LuWN₃ in No. 40 by DFT (r2SCAN) -> heat of formation -1.2 eV atom⁻¹
ordered Al₀.₂₅In₀.₇₅N in No. 221 by hybrid DFT (HSE06) -> heat of formation 0.1 eV atom⁻¹